Q: What does HSE give for BaMnSO (P21/m) (-1% biaxial strain in the (010) plane)?
A: The net spin moment is 0.00 Bohr magnetons per atom.

Q: What does rVV10 give for In2Ga2STe3 (P3m1) (-3% biaxial strain in the (0001) plane)?
A: The E(ε) − E(0) is 13.30 meV per atom and the mean in-plane stress (negative in compression) is -2.369 GPa.

Q: What does HSE give for intermetallic BaZnNiGa (#160)?
A: The average DOS within approximately ±0.2 eV of the Fermi level is 0.497 states/eV per atom and the mean Fermi speed is 5.558 10⁵ m/s.

Task: estimate the PET-OMAD-S (machine-learned potential) result for intermetallic MgWRh$_2$ (#123) (+1.5% biaxial strain in the (100) plane).
Answer: E(ε) − E(0) 6.751 meV per atom and mean in-plane stress (negative in compression) 4.677 GPa

Q: What does GGA-PBEsol give for Be$_2$PN$_3$ (#36) (+1.5% uniaxial strain along [001])?
A: The lowest zone-center optical phonon frequency (negative if imaginary) is 313.5 cm⁻¹, the orientationally averaged electronic relative permittivity ε$_r$,∞ is 4.698 and the zero-frequency electronic refractive index (directional average) is 2.167.

Task: estimate the EAM (force field) result for AgCu (Pm-3m).
Answer: average volume per atom 14.8 A^3/atom

Task: estimate the r²SCAN result for CaCdF$_4$ (calcium cadmium fluoride) (#123).
Answer: shear modulus (VRH average) 39.24 GPa, E$_{VRH}$ 104.3 GPa, frequency of the highest optical mode at Γ in the computed cell 404.5 cm⁻¹, E$_{mix}$ (ref. CaF$_2$ and CdF$_2$, both Fm-3m) 2.399 meV per atom, Poisson's ratio from the Hill-averaged bulk and shear moduli 0.330 and polycrystalline longitudinal sound velocity 5.704 km s⁻¹

Q: What does r²SCAN+D3(BJ) give for BeCsBrCl$_2$ (#9) (+2.4% uniaxial strain along [100])?
A: The E(ε) − E(0) is 1.201 meV per atom and the uniaxial stress σ (positive in tension) is 0.526 GPa.

Q: What does GGA-PBEsol give for intermetallic PtNiAl$_2$ (#119)?
A: The bulk modulus K is 186 GPa.

Q: What does GGA-PBEsol give for In2GaAl2P5 (I-4m2)?
A: The single-crystal elastic constant C13 is 59.87 GPa, the single-crystal elastic constant C33 is 113.1 GPa, the single-crystal elastic constant C44 is 52.29 GPa, the Poisson's ratio from the Hill-averaged bulk and shear moduli is 0.279, the hardness (Vickers, empirical estimate) is 6.087 GPa and the polycrystalline longitudinal sound velocity is 5.889 km s⁻¹.

Q: What does GGA-PBEsol give for TaWMoC3 (R3)?
A: The resistivity ρ at 300 K is 18.7 uOhm cm.

Task: estimate the PET-OMat-S (machine-learned potential) result for L12 Ni$_3$Mn (+2% uniaxial strain along [110], other dimensions held).
Answer: E(ε) − E(0) 4.247 meV per atom and uniaxial stress σ (positive in tension) 5.845 GPa

Q: What does r²SCAN give for Ni$_6$AgSb (nickel silver antimonide) (#187) (on the lattice of Ni6InSb)?
A: The lowest zone-center optical phonon frequency (negative if imaginary) is 87.98 cm⁻¹.

Q: What does PBEsol on HSE06 bands + SOC give for GeC (#166)?
A: The ab-plane electron mobility μ$_e$ at T = 300 K is 424.5 cm²/Vs and the 300 K electron mobility, perpendicular to the plane of strain is 424.5 cm²/Vs.

Q: What does GGA-PBEsol give for Sn$_4$Ge$_7$Pb (#156)?
A: The bulk modulus K is 51 GPa.

Q: What does HSE give for MoZrSe$_2$Te$_2$ (#10)?
A: The calculated band gap is 0.00 eV.

Q: What does PET-MAD-S 1.6 (machine-learned potential) give for intermetallic SrCu$_2$GaSn (#44) (on the lattice of SrAg2GaSn) (remark: without LO-TO splitting)?
A: The top zone-centre optical mode is 154 cm⁻¹.

Q: What does GGA-PBEsol give for YLaCN$_2$O$_2$ (#156) (remark: doubtful)?
A: The electron effective mass m* is 1.47 m_e.

Task: estimate the r²SCAN result for intermetallic SrRhGa$_6$ (#123).
Answer: average volume per atom 19.1 A^3/atom

Task: estimate the r²SCAN result for Fr6H2Br3Cl (Cm).
Answer: frequency of the highest optical mode at Γ in the computed cell 531.0 cm⁻¹ and E$_{mix}$ (ref. Fr$_3$HCl$_2$ and Fr$_3$HBr$_2$, both P-3m1) 1.170 meV per atom

Task: estimate the GGA-PBEsol result for intermetallic Sc$_2$Al$_3$ (#83).
Answer: resistivity ρ at 300 K 42.7 uOhm cm

Q: What does mTASK give for Sn$_2$NbSr$_2$BaO$_9$ (#156) (remark: doubtful: a missing or small moment may come from starting with too little spin, or none)?
A: The calculated band gap is 0.00 eV.

Task: estimate the HSE result for MgZn$_7$Ge$_4$ (magnesium zinc germanide) (#215).
Answer: average DOS within approximately ±0.4 eV of the Fermi level 0.141 states/eV per atom and frequency of the highest optical mode at Γ in the computed cell 272.4 cm⁻¹

Q: What does r²SCAN give for ZnMgSb$_2$O$_7$ (#5)?
A: The frequency of the highest optical mode at Γ in the computed cell is 934.0 cm⁻¹ and the E$_{mix}$ (ref. Mg$_2$Sb$_2$O$_7$ and Zn$_2$Sb$_2$O$_7$, both C2/m) is 2.456 meV per atom.

Q: What does PET-OMAD-S (machine-learned potential) give for intermetallic HfTa (#227)?
A: The lowest zone-center optical phonon frequency (negative if imaginary) is 71.74 cm⁻¹.

Q: What does PET-OMAD-S (machine-learned potential) give for Ga$_5$PBi$_2$Sb$_2$ (#160)?
A: The average volume per atom is 27.9 A^3/atom.

Q: What does SevenNet-0 (machine-learned potential) give for Rh$_4$Ti$_2$SiGe (#65)?
A: The E$_f$ is -0.86 eV/atom.

Task: estimate the PET-OMat-S (machine-learned potential) result for AuPN2 (I-42d) (remark: without LO-TO splitting).
Answer: top zone-centre optical mode 1024 cm⁻¹

Task: estimate the HSE12 result for Ni2As (Fm-3m).
Answer: average volume per atom 13.0 A^3/atom

Q: What does r²SCAN give for GaAl4As5 (I-4m2)?
A: The lowest zone-center optical phonon frequency (negative if imaginary) is 70.09 cm⁻¹, the orientationally averaged electronic relative permittivity ε$_r$,∞ is 8.771 and the zero-frequency electronic refractive index (directional average) is 2.962.

Task: estimate the GGA-PBEsol result for intermetallic Mo$_2$IrAl$_9$ (#149).
Answer: average volume per atom 14.9 A^3/atom

Q: What does rVV10 give for Zn$_2$Sn$_2$S$_2$TeSe (#6) (remark: without LO-TO splitting)?
A: The top zone-centre optical mode is 256 cm⁻¹.